First-principles data

MACE-MPA-0 (machine-learned potential) run on YPdHgGe2 (I-4m2), on the lattice of YPdZnGe2 (remark: without LO-TO splitting) finished: top zone-centre optical mode = 316 cm^-1
r2SCAN run on CaGeF₆ (No. 148) (remark: without LO-TO splitting) finished: top zone-centre optical mode = 649 cm^-1
PBEsol run on CrCe₃N (No. 221), at the lattice parameters of Ce₃AlN (remark: without LO-TO splitting) finished: top zone-centre optical mode = 379 cm^-1
PET-MAD-S 1.6 (machine-learned potential) run on RhPtB₂ (No. 119), external pressure of 1.5 GPa (remark: without LO-TO splitting) finished: top zone-centre optical mode = 849 cm^-1